DFT results

Within DFT-PBEsol, SrIrGe2 (R-3m) is found to have a lowest zone-center optical phonon frequency (negative if imaginary) of 66.63 cm^-1.
Within AM05, TaAs (tantalum arsenide) (I41md, tetragonal) (uniaxial [001] strain of +1%) is found to have a lowest zone-center optical phonon frequency (negative if imaginary) of 125.3 cm^-1.
ScRbO2 (P63/mmc, hexagonal) was studied in rev-vdW-DF2, where its lowest zone-center optical phonon frequency (negative if imaginary) equals 70.76 cm^-1.
Within DFT-PBEsol, BeMgSn2As4 (I-4) is found to have a lowest zone-center optical phonon frequency (negative if imaginary) of 64.63 cm^-1.
NiFe3Mn4 (P4/mmm, tetragonal) was studied in DFT-r2SCAN (remark: doubtful: the cells may be in different spin or electronic states, so their differences needn't come from the stated change), where its lowest zone-center optical phonon frequency (negative if imaginary) equals 114.3 cm^-1.
Within DFT-HSE06, Y3PdAg2 (P4/mmm) is found to have a lowest zone-center optical phonon frequency (negative if imaginary) of 55.80 cm^-1.
Within DFT-r2SCAN, V2NiSi2 (Immm) is found to have a lowest zone-center optical phonon frequency (negative if imaginary) of 99.55 cm^-1.
Within PET-MAD-S 1.6 (machine-learned potential), AlHfC2 (P4/mmm, tetragonal) (uniaxial [001] strain of -1.2%) is found to have a lowest zone-center optical phonon frequency (negative if imaginary) of 232.3 cm^-1.